formula	case	theory	remark	result
2×1-reconstructed (100) face of silicon with one hydrogen atom chemisorbed on every dimer atom	band of the antisymmetric deformation of CH3 bonded to C (2 modes per cell) at the reacting site after the step Si-H* + Si(nPr)Cl3 → Si-Si(nPr)Cl2* + HCl, lateral cell size 1.2 nm²	PBEsol	not checked against measurements; the product may have lower forms; rough, from few k-points	infrared intensity (per cell, summed over both in-plane directions) 9.9 km/mol
SiO2 (amorphous, surface OH: 4.1 nm⁻²)	band of the bend of OH bonded to Si (the highest in wavenumber of 4 such; one mode per cell) at the reacting site before the step O-H* + Hf(NEtMe)4 → O-Hf(NEtMe)3* + HNEtMe, lateral cell size 1.5 nm²	rev-vdW-DF2	not checked against measurements; one small patch, and a learned potential made the glass	infrared intensity (per cell, field normal to the surface) 22 km/mol
hydroxylated α-Al2O3(0001) surface with 15.3 bridging OH groups per nm²	band of the O-H stretch of hydrogen-bonded OH bonded to two Al (the lower in wavenumber of 2 such; one mode per cell) at the reacting site after the step O-H* + MoCl5 → O-MoCl4* + HCl, lateral cell size 1.4 nm²	r²SCAN+rVV10	not checked against measurements; the product may have lower forms	infrared intensity (per cell, field normal to the surface) 1.2 km/mol
β-Si3N4(0001) with NH2 and NH coverages of 6.0 and 6.0 nm⁻²	band of the scissor of NH2 bonded to Si (3 modes per cell) at the reacting site after the step N-H* + Hf(NMe2)4 → N-Hf(NMe2)3* + HNMe2, lateral cell size 1.5 nm²	PBEsol	not checked against measurements; the product may have lower forms	infrared intensity (per cell, field normal to the surface) 43 km/mol
bare monoclinic HfO2(-111)	band of the antisymmetric deformation of CH3 bonded to N (the lower in wavenumber of 2 such; 2 modes per cell) at the reacting site after the step SiMe3(NMe2) → SiMe3* + NMe2*, 1.3 nm² cell	PBEsol	not checked against measurements; the product may have lower forms; rough, from few k-points	infrared intensity (per cell, summed over both in-plane directions) 11 km/mol